Computed values

Within DFT-LDA, Ga2BAs2Sb [Imm2] is found to have a theoretical direct gap Eg,dir of 1.095 eV. Within HSEsol, Cs3F2I [P-3m1] is found to have a theoretical direct gap Eg,dir of 4.188 eV. Within DFT (r2SCAN), Tl₂HfBr₂I₄ [C2/m, #12] is found to have a theoretical direct gap Eg,dir of 2.455 eV. ordered In₀.₂₅Ga₀.₇₅P [Pmm2, #25] was studied in hybrid DFT (HSE06), where its theoretical direct gap Eg,dir equals 2.201 eV. CaMgAsCl [R-3m, #166] (at 1.5 GPa) was studied in rVV10, where its theoretical direct gap Eg,dir equals 2.312 eV. Within GLLB-SC, BaMgPF [P4/nmm, #129] is found to have a theoretical direct gap Eg,dir of 3.520 eV. Within evGW@r2SCAN, Ca₄AsSbO [I4mm, #107] is found to have a theoretical direct gap Eg,dir of 2.915 eV. Within evGW@r2SCAN, InAl₅N₄As₂ [R3, #146] is found to have a theoretical direct gap Eg,dir of 2.925 eV.